Simulation summary

r²SCAN run on Ba4CuZn in P4/mmm finished: formation energy = 0.0 eV/atom
rVV10 run on GaInS3 in Cmc21 finished: formation energy = -0.7 eV/atom